Calculated properties

Within LDA, SnZrO3 (Pm-3m, no. 221) (lattice parameters set to PbZrO3 values) is found to have a theoretical direct gap E_g,dir of 1.692 eV.